tetragonal Ni6MnTa [P4/mmm] | DFT (r2SCAN) | formation enthalpy: -0.27 eV per atom
orthorhombic Ag2H2F5 [Immm] | r²SCAN+SOC (remark: doubtful: it includes the strain energy of another functional's geometry) | formation enthalpy: -1.40 eV per atom
orthorhombic Cu3AgRu2 [Amm2] | DFT (r2SCAN) | formation enthalpy: 0.46 eV per atom
VCr5Mo [P21/m] | DFT-PBEsol | formation enthalpy: -0.01 eV per atom
La2Te3 [Fddd] | DFT (r2SCAN) | formation enthalpy: -1.84 eV per atom [measured: La2Te3 (I-43d): formation enthalpy -784.9 kJ/mol]
Hf6Si2P [P-62m] | r²SCAN+SOC (remark: doubtful: it includes the strain energy of another functional's geometry) | formation enthalpy: -0.85 eV per atom
Co4V2SiGe3 [Amm2] | DFT-PBEsol (remark: doubtful) | formation enthalpy: -0.13 eV per atom
orthorhombic SnSi5C2 [Pmm2] | hybrid DFT (HSE06) (remark: doubtful: it includes the strain energy of another functional's geometry) | formation enthalpy: 0.57 eV per atom
tetragonal NiZnAu12Nb2 [I4/mmm] | DFT-PBEsol | formation enthalpy: 0.06 eV per atom
tetragonal Zn2Au2Sr [I4/mmm] | hybrid DFT (HSE06) (remark: doubtful: it includes the strain energy of another functional's geometry) | formation enthalpy: -0.49 eV per atom
orthorhombic Co4Fe5Si3 [Imm2] | SevenNet-0 (machine-learned potential) | formation enthalpy: -0.40 eV per atom
orthorhombic PdF4 [Cmce] | r²SCAN+D3(BJ)-ATM | formation enthalpy: -1.28 eV per atom
tetragonal GeSiO4 [P-42_1m] | DFT (LDA) (remark: doubtful: it includes the strain energy of another functional's geometry) | formation enthalpy: -2.58 eV per atom
monoclinic Bi2Ba5O2 [C2/m] | MACE-MPA-0+D3(BJ) (machine-learned potential) | formation enthalpy: -1.68 eV per atom
tetragonal GaCdZn2Rh8Sc4 [I4/mmm] | DFT-PBEsol | formation enthalpy: -0.77 eV per atom
rhombohedral Sr2NH [R-3m] | r²SCAN+rVV10 | formation enthalpy: -0.81 eV per atom